Simulation summary

r2SCAN meta-GGA run on Na2Pb2S3 (space group C2/m) finished: V/N = 28.7 Å³ per atom